Computed values

[r²SCAN+SOC] Ti10PdSb5 in C2, neutral Vac_Sb (next to 10 Ti), supercell size: 32 atoms: DOS within ~0.4 eV of EF = 0.992 states/eV per atom
[r²SCAN+SOC] Ir2ZnGa in Fm-3m, Sn_Ga, sublattice concentration 1/8 (remark: doubtful): DOS within ~0.4 eV of EF = 0.266 states/eV per atom